ordered Na0.5Li0.5AcOTe (No. 129) / r2SCAN+rVV10 / modulus of elasticity in shear: 30 GPa / E: 75 GPa
Pt5Cd3 (P4/mmm) / r²SCAN / modulus of elasticity in shear: 51 GPa / E: 140 GPa
LaBiTiO6 (P312) / r2SCAN+rVV10 / modulus of elasticity in shear: 49 GPa / E: 130 GPa
AgIn3As2Se2 (No. 115) / r2SCAN+rVV10 / modulus of elasticity in shear: 18 GPa / E: 50 GPa
Sr5Rh2Bi (No. 140) / r²SCAN / modulus of elasticity in shear: 18 GPa / E: 44 GPa
LaNiSnH2 (No. 194) / r²SCAN / modulus of elasticity in shear: 53 GPa / E: 131 GPa
HfPd2Au (No. 139) / r²SCAN / modulus of elasticity in shear: 75 GPa / E: 199 GPa
YZn(PO4)(SO4) (I-4m2) / r²SCAN / modulus of elasticity in shear: 47 GPa / E: 124 GPa